First-principles data

r²SCAN with spin–orbit coupling run on MgZr4Co5 (No. 123) finished: spin magnetisation = 0.21 T
DFT (r2SCAN) run on Eu2TiSbO7 (No. 46) finished: electrons per atom (filled shells, Eu 5d) = 1.0, band centre from the Fermi level (filled shells, Eu 5d) = -4.94 eV, electrons per atom (filled shells, Eu 4f) = 6.6, band centre from the Fermi level (filled shells, Eu 4f) = -0.74 eV, electrons per atom (filled shells, Ti 3d) = 1.9, band centre from the Fermi level (filled shells, Ti 3d) = -5.73 eV
hybrid DFT (HSE06) run on KRa2IO6 (No. 225) finished: calculated band gap = 4.69 eV
hybrid DFT (HSE06) run on ordered Mg0.5Cd0.5Br2 (No. 166) finished: calculated least direct gap = 4.51 eV, calculated band gap with spin-orbit coupling = 4.33 eV, calculated least direct gap with spin-orbit coupling = 4.33 eV